- a-SiO₂ (4.1 OH/nm²), band of the torsion of CH3 bonded to C (mixed with the Hf-N stretch of N bonded to two C and Hf; one mode per cell) at the reacting site after the step (O)2Hf(NEtMe)2* + H2O → (O)2Hf(NEtMe)(OH)* + HNEtMe (earlier: Hf(NEtMe)4 binds at O-H and loses NEtMe as HNEtMe, then the grafted group loses NEtMe as HNEtMe to another O-H), 1.5 nm² surface cell: PBEsol (remark: not checked against measurements; one small patch, and a learned potential made the glass; the product may have lower forms; rough, from few k-points) total in-plane IR intensity per cell (both components added) 18 km/mol